First-principles data

TaNiB in Cmcm, (110) surface, outermost layer Ta, subsurface Ni
functional: r²SCAN
surface energy γ: 3.87 J m-2

Ca8AsP3I4 in R-3m, iodine on the phosphorus site, in the growth that favours it most
functional: r²SCAN+rVV10 with HSE06 band edges
remark: further charges may be stable
formation energy at the VBM for charge state +2: -2.84 eV
formation energy at the VBM for charge state +1: -0.80 eV
formation energy at the VBM for charge state 0: 1.42 eV

ordered In0.875Ga0.125P in F-43m, interstitial phosphorus
functional: r²SCAN+rVV10 with HSE06 band edges
trap level E_t − E_v (1+/0): 0.74 eV
trap depth E_c − E_t (1+/0): 0.67 eV
trap level E_t − E_v (0/1-): 1.29 eV
trap depth E_c − E_t (0/1-): 0.11 eV

Sn0.625Mn0.375S in Pnma, random mixed crystal
functional: r²SCAN+rVV10
remark: The cell didn't keep the structure that is given, since its atoms moved up to 1.2 Å from their sites and it was strained by 8%, so its values are those of a distorted form
formation energy from the elements: -0.64 eV per atom

AlN, diffusion of the Y_Al-V_Al complex, wurtzite, q = -3
functional: r²SCAN
remark: this method missed its lab check
diffusion barrier in the (0 0 1) plane: 2.86 eV

BiSiSe3 in R-3, (10-17) surface, ending in Se over Se (out of SiSe), Si (out of SiSe), BiSe and Se
functional: r²SCAN+rVV10
directionally averaged tensile surface stress: 0.3 N/m

CdZn4O5 in I-4m2, N on O's site, site 4f at 0 0.5 0.06, in the growth that favours it most
functional: r²SCAN with HSE06 band edges
defect formation energy E^f for a mid-gap Fermi level: 2.93 eV

Ag2Cu2O3 in I41/amd, (101) surface, ending in O over Ag3Cu, from the bulk band edges
functional: HSE06
VBM depth below vacuum: 5.69 eV

Zr3Al2O in P4_132, (110) surface, outermost layer half a layer of Zr2O2, subsurface Zr
functional: r²SCAN
WF: 3.31 eV

CaMgP2O7 in P-1, magnesium vacancy
functional: r²SCAN with HSE06 band edges
N_unpaired (q = +2): 0.00
N_unpaired (q = +1): 1
N_unpaired (q = 0): 0.00
N_unpaired (q = -1): 1
N_unpaired (q = -2): 0.00

LiTlHPO3 in C2, N on O's site, site 4c at 0.15 0.56 0.59, in equilibrium with the phases into which the crystal would decompose
functional: r²SCAN+rVV10 with HSE06 band edges
remark: further charges may be stable
defect formation energy E^f for a mid-gap Fermi level: 2.88 eV

C6H8CoO4 in C2/c, neutral C vacancy, site 8f at 0.14 0.36 0.06, C-rich
functional: r²SCAN+rVV10
ΔE_f: 0.71 eV